Calculated properties

| crystal | symmetry | method | remark | result |
|---|---|---|---|---|
| BaAg2SeTe | P3m1 | GGA-PBEsol | doubtful: the cell is unstable against strain in DFT | elastic stiffness c11 76.42 GPa; elastic stiffness c12 37.29 GPa; elastic stiffness c13 34.64 GPa; elastic stiffness c33 75.33 GPa; elastic stiffness c44 -23.75 GPa |
| V4CuZn | P4/mmm, #123 | HSE06 | doubtful: the cell is unstable against strain in DFT | elastic stiffness c11 330.0 GPa; elastic stiffness c12 110.6 GPa; elastic stiffness c13 101.2 GPa; elastic stiffness c33 267.0 GPa; elastic stiffness c44 78.10 GPa |
| GaAl2N2Sb | I-4m2, #119 | PET-OMat-S (machine-learned potential) | - | elastic stiffness c11 51.64 GPa; elastic stiffness c12 169.9 GPa; elastic stiffness c13 61.53 GPa; elastic stiffness c33 86.07 GPa; elastic stiffness c44 -0.66 GPa |
| Ti2HfVGe2 | P-4m2, #115 | PET-MAD-S 1.6 (machine-learned potential) | - | elastic stiffness c11 136.7 GPa; elastic stiffness c12 147.5 GPa; elastic stiffness c13 69.44 GPa; elastic stiffness c33 278.7 GPa; elastic stiffness c44 57.35 GPa |
| LaIn2O4I | P4/mmm | HSE06 | doubtful: the cell is unstable against strain in DFT | elastic stiffness c11 187.2 GPa; elastic stiffness c12 73.76 GPa; elastic stiffness c13 21.17 GPa; elastic stiffness c33 78.14 GPa; elastic stiffness c44 -36.11 GPa |
| CsAu2RhCl6 | R-3 | MACE-MPA-0 (machine-learned potential) | doubtful: the cell is unstable against strain in DFT | elastic stiffness c11 13.64 GPa; elastic stiffness c12 25.04 GPa; elastic stiffness c13 12.38 GPa; elastic stiffness c33 25.90 GPa; elastic stiffness c44 5.22 GPa |
| Rb2SnCl6 | P-3m1 | GGA-PBEsol | - | elastic stiffness c11 30.27 GPa; elastic stiffness c12 9.58 GPa; elastic stiffness c13 1.86 GPa; elastic stiffness c33 11.49 GPa; elastic stiffness c44 -0.23 GPa |
| TiCu2Pt2 | I4/mmm | HSE06 | doubtful: the cell is unstable against strain in DFT | elastic stiffness c11 160.7 GPa; elastic stiffness c12 202.5 GPa; elastic stiffness c13 146.1 GPa; elastic stiffness c33 366.8 GPa; elastic stiffness c44 92.00 GPa |
| RbTaF3 | Pm-3m | GGA-PBEsol | - | elastic stiffness c11 141.1 GPa; elastic stiffness c12 57.15 GPa; elastic stiffness c44 -11.15 GPa |
| Cu2Pt3 | P-3m1, #164 | PET-OMAD-S (machine-learned potential) | - | elastic stiffness c11 253.4 GPa; elastic stiffness c12 218.8 GPa; elastic stiffness c13 134.4 GPa; elastic stiffness c33 345.1 GPa; elastic stiffness c44 36.78 GPa |
| LiSnAs | P63mc, #186 | PET-OMAD-S (machine-learned potential) | doubtful: it relaxed to a cell whose proportions differ from the given one's by over 8% | elastic stiffness c11 65.00 GPa; elastic stiffness c12 80.72 GPa; elastic stiffness c13 9.50 GPa; elastic stiffness c33 61.55 GPa; elastic stiffness c44 11.18 GPa |
| MgGe3O4 | I4mm, #107 | rVV10 | doubtful: the cell is unstable against strain in DFT | elastic stiffness c11 196.8 GPa; elastic stiffness c12 -16.09 GPa; elastic stiffness c13 14.83 GPa; elastic stiffness c33 30.63 GPa; elastic stiffness c44 0.71 GPa |